compound, space group, functional, mean Bader charge (K) [e], mean Bader charge (Hg) [e], mean Bader charge (Br) [e]
KHg5Br11, C2/m, r2SCAN+rVV10, 0.88, 0.71, -0.40